Computed values

At the rVV10 level, SnBi4Se7 (P-3m1, trigonal) (cell parameters taken from SnBi4S7) (remark: without LO-TO splitting) shows a highest-frequency Γ mode without LO–TO splitting of 189 cm⁻¹.
At the PBEsol level, CaI2 (calcium iodide) (P-62m, hexagonal) (remark: without LO-TO splitting) shows a highest-frequency Γ mode without LO–TO splitting of 152 cm⁻¹.
According to HSE06, Sc3AgAl2 (P4/mmm, tetragonal) (cell parameters taken from Sc3CuAl2) (remark: without LO-TO splitting) has a highest-frequency Γ mode without LO–TO splitting of 310 cm⁻¹.
At the HSE12s level, CaNiPdSi2 (I-4m2, tetragonal) (remark: without LO-TO splitting) shows a highest-frequency Γ mode without LO–TO splitting of 360 cm⁻¹.
According to r2SCAN, MnPd2Pt (P4/mmm) (remark: without LO-TO splitting) has a highest-frequency Γ mode without LO–TO splitting of 218 cm⁻¹.
According to PBEsol, ScCuSnS3 (P2_1/m, monoclinic) (cell parameters taken from YCuSnS3) (remark: without LO-TO splitting) has a highest-frequency Γ mode without LO–TO splitting of 285 cm⁻¹.
At the BEEF-vdW level, ZrNi4Sn (F-43m, cubic) (remark: without LO-TO splitting) shows a highest-frequency Γ mode without LO–TO splitting of 333 cm⁻¹.
At the HSE06 level, AuPd2Zn (P4/mmm, tetragonal) (remark: doubtful: it relaxed to a cell whose proportions differ from the given one's by over 8%; without LO-TO splitting) shows a highest-frequency Γ mode without LO–TO splitting of 204 cm⁻¹.
At the PBEsol level, AuAg2 (C2/m) (-2.25% biaxial strain in the (001) plane) (remark: without LO-TO splitting) shows a highest-frequency Γ mode without LO–TO splitting of 182 cm⁻¹.
At the SevenNet-l3i5 (machine-learned potential) level, Cu5ZnSe (P4/mmm) (remark: without LO-TO splitting) shows a highest-frequency Γ mode without LO–TO splitting of 217 cm⁻¹.
At the PET-MAD-S 1.6 (machine-learned potential) level, Cu2SnO2 (C2/c, monoclinic) (remark: without LO-TO splitting) shows a highest-frequency Γ mode without LO–TO splitting of 574 cm⁻¹.
According to LDA, CdPbF6 (R-3) (-1.5% biaxial strain in the (0001) plane) (remark: without LO-TO splitting) has a highest-frequency Γ mode without LO–TO splitting of 517 cm⁻¹.
According to PET-OMAD-S (machine-learned potential), Zr4SbC2As (P-6m2, hexagonal) (remark: without LO-TO splitting) has a highest-frequency Γ mode without LO–TO splitting of 530 cm⁻¹.
At the LDA level, Mg2C3 (magnesium sesquicarbide) (Pnnm, orthorhombic) (-1.2% biaxial strain parallel to (001)) (remark: without LO-TO splitting) shows a highest-frequency Γ mode without LO–TO splitting of 1793 cm⁻¹.
At the HSE06 level, SrCaN4 (C2) (-1% uniaxial strain along [010]) (remark: without LO-TO splitting) shows a highest-frequency Γ mode without LO–TO splitting of 1666 cm⁻¹.
According to r2SCAN, CaAl2C2 (P-3m1, trigonal) (remark: without LO-TO splitting) has a highest-frequency Γ mode without LO–TO splitting of 596 cm⁻¹.
At the PET-OMAD-S (machine-learned potential) level, In2GaN3 (P3m1) (remark: without LO-TO splitting) shows a highest-frequency Γ mode without LO–TO splitting of 648 cm⁻¹.
At the SevenNet-0 (machine-learned potential) level, LaIr2B2N (I4/mmm, tetragonal) (remark: without LO-TO splitting) shows a highest-frequency Γ mode without LO–TO splitting of 726 cm⁻¹.
At the MACE-MPA-0 (machine-learned potential) level, Ca2OS (R-3m, rhombohedral) (remark: without LO-TO splitting) shows a highest-frequency Γ mode without LO–TO splitting of 322 cm⁻¹.
At the PET-OMat-S (machine-learned potential) level, Ta4CuIrAl4 (Amm2, orthorhombic) (remark: without LO-TO splitting) shows a highest-frequency Γ mode without LO–TO splitting of 340 cm⁻¹.
At the GFN1-xTB (tight binding) level, In4As3Sb (R3m, rhombohedral) (-1.5% biaxial strain parallel to (0001)) (remark: without LO-TO splitting) shows a highest-frequency Γ mode without LO–TO splitting of 233 cm⁻¹.
At the rVV10 level, Ag2Ga2S3Te (P3m1, trigonal) (remark: without LO-TO splitting) shows a highest-frequency Γ mode without LO–TO splitting of 231 cm⁻¹.
According to HISS, Mo2ZrN (Cmmm, orthorhombic) (cell parameters taken from Hf2ZrN) (remark: without LO-TO splitting) has a highest-frequency Γ mode without LO–TO splitting of 411 cm⁻¹.
At the PBEsol level, Li2PtO3 (lithium platinate) (C2/m, monoclinic) (remark: without LO-TO splitting) shows a highest-frequency Γ mode without LO–TO splitting of 594 cm⁻¹.
At the LDA level, RbMg4P2As (P4/mmm, tetragonal) (+1.2% [100] uniaxial strain) (remark: without LO-TO splitting) shows a highest-frequency Γ mode without LO–TO splitting of 357 cm⁻¹.
According to r2SCAN, Ti3Zn2Ga (P4/mmm, tetragonal) (+1.5% biaxial strain in (001), no Poisson relaxation) (remark: without LO-TO splitting) has a highest-frequency Γ mode without LO–TO splitting of 246 cm⁻¹.
According to PET-OMat-S (machine-learned potential), Pt7Ga (Fm-3m, cubic) (remark: without LO-TO splitting) has a highest-frequency Γ mode without LO–TO splitting of 195 cm⁻¹.
At the SevenNet-l3i5 (machine-learned potential) level, Cd2BeS2Te (I-4m2) (remark: without LO-TO splitting) shows a highest-frequency Γ mode without LO–TO splitting of 494 cm⁻¹.
At the SevenNet-0 (machine-learned potential) level, FeCo2NiN (P4/mmm, tetragonal) (cell parameters taken from FeCo2PdN) (remark: without LO-TO splitting) shows a highest-frequency Γ mode without LO–TO splitting of 491 cm⁻¹.
At the PBEsol level, ZrTiSi2 (Amm2, orthorhombic) (remark: without LO-TO splitting) shows a highest-frequency Γ mode without LO–TO splitting of 436 cm⁻¹.
At the r2SCAN level, VPbO2 (R-3m, rhombohedral) (remark: doubtful: the cells may be in different spin or electronic states, so their differences needn't come from the stated change; without LO-TO splitting) shows a highest-frequency Γ mode without LO–TO splitting of 516 cm⁻¹.
According to PBEsol, L12 TaCo3 (Pm-3m) (+2.4% biaxial strain in the (111) plane) (remark: without LO-TO splitting) has a highest-frequency Γ mode without LO–TO splitting of 265 cm⁻¹.